Calculated properties

Task: estimate the HSE06 on r²SCAN geometries result for an H atom (neighbours Ga at 1.56 Å (which has 3 O); nearest O at 2.58 and 2.69 Å) at interstitial H (charge -1; as H on metal; nearest metals Ga at 1.6 Å, Ga at 2.4 Å, Zn at 3.0 Å, Zn at 3.2 Å and Zn at 3.3 Å) in a-Ga-Zn-O (cation ratio Ga:Zn = 1:2) (remark: such values missed their lab check, which had only other elements; a learned potential made the glass; usually not the lowest form at this charge; includes a lasting rearrangement of the glass).
Answer: ²H NMR quadrupolar coupling parameter C_Q 0.077 MHz and electric field gradient asymmetry parameter 0.08